DFT results

monoclinic Ga2 O7 V2 (space group C2/c) was studied in r2SCAN+U, where its saturation magnetisation μ_0M_s equals 0.18 T.